[EAM (force field)] elemental silver, neutral silver interstitial (Ag_i), supercell size: 27 atoms, reference: pure elements: formation energy = 4.32 eV